DFT results

the gas-phase reaction CrCp(CO)2(NO) → Cr(CO)2(NO) + Cp by ωB97M(2)//PBE0-D3(BJ) (remark: not checked against measurements; the functionals disagree widely; far from the other functionals) → enthalpy of bond dissociation at 298 K 651.4 kJ mol⁻¹
gas-phase reaction Zn(tBu)Cl → ZnCl + tBu by ωB97M-V//PBE0-D3(BJ) (remark: this method missed its lab check; unsure, as CCSD(T) disagrees) → enthalpy of bond dissociation at 298 K 256.3 kJ mol⁻¹, reaction Gibbs free energy at 298 K and 1 bar 201 kJ mol⁻¹, reaction Gibbs free energy at 500 K and 1 bar 163 kJ mol⁻¹, reaction Gibbs free energy at 700 K and 1 bar 126 kJ mol⁻¹
the gas-phase reaction Cu(nacnac)(NMe3) → Cu(nacnac) + NMe3, nacnac: N,N'-dimethyl-2,4-pentanediiminato by PBE0-D3(BJ) (remark: this method missed its lab check) → enthalpy of bond dissociation at 298 K 75.1 kJ mol⁻¹, entropy change of the reaction at 298 K and 1 bar 158 J/(mol K)
the gas-phase reaction AlMe(NH2)2 → Al(NH2)2 + Me by r2SCAN-D4//PBE0-D3(BJ) (remark: not checked against measurements) → enthalpy of bond dissociation at 298 K 328.9 kJ mol⁻¹